DFT results

We ran DFT-LDA on tetragonal Ta$_{2}$TiGe$_{2}$ [P4/mbm] (shear strain of +6.75% between the [001] and [100] directions) and found that its density of states within about 0.2 eV of the Fermi level is 0.359 states/eV per atom.